Computed values

MgZnSe2 (space group P-4m2), interstitial K, an ordered alloy, with the pure elements as reservoirs; HSE06 hybrid DFT (remark: a lower state may be missing; not checked against measurements); defect formation energy at mid-gap: 1.11 eV; most stable charge state with the Fermi level at midgap: 1 e; formation energy (charge +1, Fermi level at VBM): -0.36 eV; formation energy (charge 0, Fermi level at VBM): 2.31 eV
2H-molybdenum ditelluride (space group P6₃/mmc), Feᵢ, μ_i = μ_i(pure element) for every species; r2SCAN+rVV10 with HSE06 band edges (remark: a lower state may be missing; not checked against measurements); defect formation energy at mid-gap: 1.35 eV; most stable charge state with the Fermi level at midgap: 1 e
zinc blende boron phosphide (space group F4̄3m), Mnᵢ, μ_i = μ_i(pure element) for every species; HSE06 hybrid DFT (remark: a lower state may be missing; a hybrid suits this metal reservoir poorly; not checked against measurements); defect formation energy at mid-gap: 4.00 eV; most stable charge state with the Fermi level at midgap: 1 e; formation energy (charge +2, Fermi level at VBM): 2.79 eV; formation energy (charge +1, Fermi level at VBM): 3.02 eV; formation energy (charge 0, Fermi level at VBM): 4.02 eV; formation energy (charge -1, Fermi level at VBM): 5.74 eV
zinc blende ZnS, Hf_Zn, μ_i = μ_i(pure element) for every species; HSE06 hybrid DFT (remark: a hybrid suits this metal reservoir poorly; not checked against measurements); defect formation energy at mid-gap: 0.14 eV; most stable charge state with the Fermi level at midgap: 2 e; formation energy (charge +2, Fermi level at VBM): -3.23 eV; formation energy (charge +1, Fermi level at VBM): -1.09 eV; formation energy (charge 0, Fermi level at VBM): 2.00 eV
hexagonal germanium dioxide, Au_Ge, μ_i = μ_i(pure element) for every species; HSE06 hybrid DFT (remark: not checked against measurements); defect formation energy at mid-gap: 8.61 eV; most stable charge state with the Fermi level at midgap: -1 e; formation energy (charge +1, Fermi level at VBM): 7.21 eV; formation energy (charge 0, Fermi level at VBM): 9.05 eV; formation energy (charge -1, Fermi level at VBM): 11.40 eV; formation energy (charge -2, Fermi level at VBM): 16.52 eV
ordered In₀.₂₅Al₀.₇₅As (space group P4̄3m), Oᵢ, ordered compound, μ_i set to the pure elements; rev-vdW-DF2 with HSE06 band edges (remark: a lower state may be missing; not checked against measurements); defect formation energy at mid-gap: -2.04 eV; most stable charge state with the Fermi level at midgap: -2 e
BiSbTe₃ (space group P2/m), Moᵢ, ordered compound, μ_i set to the pure elements; r2SCAN+rVV10 with HSE06 band edges (remark: an unsure finite-size correction; a lower state may be missing; not checked against measurements); defect formation energy at mid-gap: 1.76 eV; most stable charge state with the Fermi level at midgap: 3 e
ordered AlSb₀.₁₂₅As₀.₈₇₅ (space group F4̄3m), P_Sb, ordered compound, μ_i set to the pure elements; HSE06 hybrid DFT (remark: not checked against measurements); defect formation energy at mid-gap: -1.25 eV; most stable charge state with the Fermi level at midgap: 0.00 e; formation energy (charge 0, Fermi level at VBM): -1.25 eV
luzonite Ga3AlAs4 (space group P-43m), Ni on Ga's site, an ordered alloy, with the pure elements as reservoirs; r2SCAN with HSE06 band edges (remark: not checked against measurements); defect formation energy at mid-gap: 1.52 eV; most stable charge state with the Fermi level at midgap: -1 e
Zn4SeS3 (space group P-43m), In on Zn's site, an ordered alloy, with the pure elements as reservoirs; rev-vdW-DF2 with HSE06 band edges (remark: not checked against measurements); defect formation energy at mid-gap: 0.80 eV; most stable charge state with the Fermi level at midgap: 1 e
tetragonal perovskite barium titanate, Sc_Ti, μ_i = μ_i(pure element) for every species; HSE06 hybrid DFT (remark: the perfect host is probably unstable at 0 K; a hybrid suits this metal reservoir poorly; not checked against measurements); defect formation energy at mid-gap: 0.21 eV; most stable charge state with the Fermi level at midgap: -1 e; formation energy (charge -1, Fermi level at VBM): 1.88 eV
arsenic triselenide (As₂Se₃) (space group C2/m), Ptᵢ, μ_i = μ_i(pure element) for every species; HSE06 hybrid DFT (remark: a lower state may be missing; a hybrid suits this metal reservoir poorly; not checked against measurements); defect formation energy at mid-gap: 0.09 eV; most stable charge state with the Fermi level at midgap: 0.00 e; formation energy (charge +2, Fermi level at VBM): -0.83 eV; formation energy (charge 0, Fermi level at VBM): 0.09 eV; formation energy (charge -2, Fermi level at VBM): 1.42 eV